Calculated properties

1. ordered Sn₀.₃₇₅Si₀.₁₂₅Ge₀.₅ (space group P-43m, No. 215): r2SCAN E_f 0.06 eV per atom
2. SnGeO2 (space group Pnma): SevenNet-0 (machine-learned potential) (remark: doubtful: it includes the strain energy of another functional's geometry) E_f -1.25 eV per atom
3. ReWS₃Se (space group Cm, No. 8): PBE+D3(BJ) E_f -0.58 eV per atom
4. Zn₆S₂SeTe₃ (space group Cm, No. 8): BLYP (remark: doubtful: it includes the strain energy of another functional's geometry) E_f -0.56 eV per atom
5. Ag₅In₃S₄ (space group Cm, No. 8): revPBE (remark: doubtful: it includes the strain energy of another functional's geometry) E_f -0.02 eV per atom
6. HfAl₂BaO₆ (space group Imm2, No. 44): MACE-MPA-0 (machine-learned potential) E_f -3.07 eV per atom
7. Al₂Se₃ (space group P6₁, No. 169): PBEsol E_f -0.81 eV per atom [measured: Al2Se3 (phase not stated): formation enthalpy = -135 kcal/mol (298 K)]
8. CsCNS (space group Pnma, No. 62): MACE-MPA-0 (machine-learned potential) E_f -0.54 eV per atom [measured: formation enthalpy = -50 kcal/mol (298 K, thiocyanate)]
9. LaBa3Ru2O9 (space group P63/mmc): MACE-MPA-0 (machine-learned potential) E_f -2.33 eV per atom
10. In₄P₂AsSb (space group Cm, No. 8): PBEsol E_f -0.13 eV per atom
11. NbZrC₂ (space group P4/mmm, No. 123): PBE E_f -0.78 eV per atom
12. WS₃ (space group P4/nmm, No. 129): rev-vdW-DF2 (remark: doubtful: it includes the strain energy of another functional's geometry) E_f -0.12 eV per atom